DFT results

Task: estimate the PBE0-D3(BJ)//ωB97X-D3(BJ) result for the formation of the SnHF2⁺/H⁻ ion pair in electron collisions with free SnH2F2 molecules (remark: not checked against measurements).
Answer: thermochemical reaction threshold ΔE(0 K) 11.33 eV

Q: What does CCSD(T)//ωB97X-D3(BJ) give for the gas-phase dissociative ionization e⁻ + TaEt → Ta⁺ + C2H5 + 2 e⁻ (remark: not checked against measurements; an atom's spin-orbit lowering may be too small)?
A: The thermochemical reaction threshold ΔE(0 K) is 9.92 eV.

Q: What does ωB97M-V//ωB97X-D3(BJ) give for the BiF + F⁺ + 2e⁻ channel in the electron ionization of gas-phase BiF2 (remark: not checked against measurements)?
A: The thermochemical reaction threshold ΔE(0 K) is 21.23 eV.

Task: estimate the r2SCAN-D4//ωB97X-D3(BJ) result for the gas-phase dissociative ionization e⁻ + AlHMeCl → AlMeCl⁺ + H + 2 e⁻ (remark: not checked against measurements).
Answer: thermochemical reaction threshold ΔE(0 K) 10.46 eV

Q: What does B2GP-PLYP-D3(BJ)//ωB97X-D3(BJ) give for the gas-phase ion-pair formation e⁻ + GeH2(SMe2) → GeH(SMe2)⁺ + H⁻ + e⁻ (remark: not checked against measurements)?
A: The thermochemical reaction threshold ΔE(0 K) is 8.57 eV.

Q: What does B2GP-PLYP-D3(BJ)//ωB97X-D3(BJ) give for the reaction Ru(CO)2(NH3)(g) + e⁻ → Ru(CO)(NH3)⁺(g) + CO(g) + 2e⁻ (remark: not checked against measurements; a ground state's spin is unsure)?
A: The thermochemical reaction threshold ΔE(0 K) is 9.11 eV.

Q: What does PBE0-D3(BJ)//ωB97X-D3(BJ) give for the formation of the GeHF⁺/F⁻ ion pair in electron collisions with free GeHF2 molecules (remark: not checked against measurements)?
A: The thermochemical reaction threshold ΔE(0 K) is 10.26 eV.

Task: estimate the PBE0-D3(BJ)//ωB97X-D3(BJ) result for the gas-phase dissociative ionization e⁻ + Al(vinyl)Cl → Al(vinyl)⁺ + Cl + 2 e⁻ (remark: not checked against measurements).
Answer: thermochemical reaction threshold ΔE(0 K) 11.38 eV